Calculated properties

GaN, nearest-neighbor V$_{\mathrm{N}}$–Mg$_{\mathrm{Ga}}$ pair, spin magnetic moments of 0 and 1 μB in charge states +2 and +1, respectively by HISS (remark: one charge is never the lowest (negative U); such values missed their lab check) -> relaxation energy (charge +2, from the geometry of charge +1) 0.96 eV, Huang Rhys factor (charge +2, from the geometry of charge +1) 38, effective phonon energy (charge +2, along the +2/+1 configuration coordinate) 22 meV, relaxation energy (charge +1, from the geometry of charge +2) 1.04 eV, Huang Rhys factor (charge +1, from the geometry of charge +2) 38, effective phonon energy (charge +1, along the +2/+1 configuration coordinate) 24 meV
rutile GeO$_{2}$, point defect Fe$_{\mathrm{Ge}}$, spin magnetic moments of 3 and 2 μB in charge states +1 and 0, respectively by HSE06 hybrid DFT (remark: such values missed their lab check) -> relaxation energy (charge +1, from the geometry of charge 0) 0.63 eV, Huang Rhys factor (charge +1, from the geometry of charge 0) 9.6, effective phonon energy (charge +1, along the +1/0 configuration coordinate) 50 meV, relaxation energy (charge 0, from the geometry of charge +1) 0.66 eV, Huang Rhys factor (charge 0, from the geometry of charge +1) 9.8, effective phonon energy (charge 0, along the +1/0 configuration coordinate) 53 meV